First-principles data

With transition-state theory on optB88-vdW//r2SCAN+rVV10, we obtain for the reaction C8H20NSi* → CH2* + C7H18NSi* at a full inhibitor layer of (tert-butyl)(dimethylamino)dimethylsilane (bound by SiMe2(tBu)(NMe2) → SiC8H20N* + ½ H2; 2.0 per nm²) on bare W(110) (1.48 nm² cell) (remark: r2SCAN+rVV10 missed its lab check on layers' densities and losses; faster ways of decomposing weren't searched; the product can fall back, so it assumes a further step that takes 1 s; the products may lie far above their lowest places; with estimated vibrations) a log₁₀ of the net reaction rate per surface site (s⁻¹) at 150 °C, side reactions ignored of -1.3, a log₁₀ of the net reaction rate per surface site (s⁻¹) at 250 °C, side reactions ignored of -1.2, a log₁₀ of the net reaction rate per surface site (s⁻¹) at 350 °C, side reactions ignored of -1.0 and a log₁₀ of the net reaction rate per surface site (s⁻¹) at 450 °C, side reactions ignored of -1.0. Calculations on the reaction Hf(NMe2)4 → HfC8H24N4(H)* (in which the surface's O-H bond parts, with what it took from the surface in brackets; Hf(NMe2)4 = tetrakis(dimethylamido)hafnium) at a full inhibitor layer of dichlorodimethylsilane (bound by SiMe2Cl2 + H* → SiC2H6Cl* + HCl; 3.3 per nm²), less one molecule per cell, on amorphous HfO2 with 6.7 OH per nm² (1.19 nm² cell, gas at 10 Pa) with transition-state theory on rev-vdW-DF2//r2SCAN+rVV10 (remark: not checked against measurements; a product has no bond to the surface, and might desorb; one patch of a glass that a learned potential made; the product can fall back, so it assumes a further step that takes 1 s; with estimated vibrations) yield a log₁₀ of the net reaction rate per surface site (s⁻¹) at 150 °C, side reactions ignored of -17.8, a log₁₀ of the net reaction rate per surface site (s⁻¹) at 250 °C, side reactions ignored of -18.3 and a log₁₀ of the net reaction rate per surface site (s⁻¹) at 350 °C, side reactions ignored of -18.7. With transition-state theory on optB88-vdW//r2SCAN+rVV10, we obtain for the reaction [C6H6N]* + RuCpEt(CO)2 → Et* + [C6H6N]Ru(C5H5)(CO)2 (RuCpEt(CO)2 = dicarbonyl(cyclopentadienyl)(ethyl)ruthenium) at a full inhibitor layer of aniline (bound by aniline → C6H6N* + ½ H2; 5.4 per nm²), less one molecule per cell, on clean Cu(111) (at a gas pressure of 10 Pa, in a 1.48 nm² simulation cell) (remark: not checked against measurements; a lower path may exist; a surface atom is drawn up, over an unknown barrier; from a constrained structure, not a true saddle; the final products' energy is unknown; with estimated vibrations) a log₁₀ of the net reaction rate per surface site (s⁻¹) at 150 °C, side reactions ignored of -38.9, a log₁₀ of the net reaction rate per surface site (s⁻¹) at 250 °C, side reactions ignored of -31.8 and a log₁₀ of the net reaction rate per surface site (s⁻¹) at 350 °C, side reactions ignored of -27.0. Calculations on the reaction Hf(NMe2)4 → C8H23HfN4* + H* (by C-H scission; Hf(NMe2)4 = tetrakis(dimethylamido)hafnium) at a full inhibitor layer of aniline (bound by aniline → C6H6N* + ½ H2; 3.3 per nm²), less one molecule per cell, on bare Ru(10-10) (0.92 nm² cell, gas at 10 Pa) with transition-state theory on optB88-vdW//r2SCAN+rVV10 (remark: not checked against measurements; assumes that the H is carried off; crowded by its periodic images; its electronic state is in doubt; r2SCAN+rVV10's magnetism here may be an artefact; with estimated vibrations) yield a log₁₀ of the net reaction rate per surface site (s⁻¹) at 150 °C, side reactions ignored of -0.5, a log₁₀ of the net reaction rate per surface site (s⁻¹) at 250 °C, side reactions ignored of -1.0 and a log₁₀ of the net reaction rate per surface site (s⁻¹) at 350 °C, side reactions ignored of -1.9. With transition-state theory on optB88-vdW//r2SCAN+rVV10, we obtain for the reaction Y(MeCp)3 → Y(MeCp)2* + MeCp* (Y(MeCp)3 = tris(methylcyclopentadienyl)yttrium) at a full inhibitor layer of aniline (bound by aniline → C6H6N* + ½ H2; 4.5 per nm²) on bare TiN(100) slab (at a gas pressure of 10 Pa, in a 1.78 nm² simulation cell) (remark: not checked against measurements; a surface atom is drawn up, over an unknown barrier; from a constrained structure, not a true saddle; its electronic state is in doubt; the final products' energy is unknown; with estimated vibrations) a log₁₀ of the net reaction rate per surface site (s⁻¹) at 150 °C, side reactions ignored of -57.9, a log₁₀ of the net reaction rate per surface site (s⁻¹) at 250 °C, side reactions ignored of -47.3 and a log₁₀ of the net reaction rate per surface site (s⁻¹) at 350 °C, side reactions ignored of -40.1. With transition-state theory on HSE06-D3(BJ)//r2SCAN+rVV10, we obtain for the reaction Ru(acac)2(CO)2 → Ru(acac)2(CO)* + CO (Ru(acac)2(CO)2 = bis(acetylacetonato)dicarbonylruthenium) at a full inhibitor layer of acetic acid (bound by AcOH + OH* → C2H3O2* + H2O; 0.7 per nm²) on methylated amorphous SiO2 (a model of SiOCH), with 2.8 Si-CH3 and 1.4 OH per nm² (1.45 nm² cell, gas at 10 Pa) (remark: not checked against measurements; crowded by its periodic images; one patch of a glass that a learned potential made; the slab may have a lower form; with estimated vibrations) a log₁₀ of the net reaction rate per surface site (s⁻¹) at 150 °C, side reactions ignored of -14.8, a log₁₀ of the net reaction rate per surface site (s⁻¹) at 250 °C, side reactions ignored of -12.6 and a log₁₀ of the net reaction rate per surface site (s⁻¹) at 350 °C, side reactions ignored of -11.1.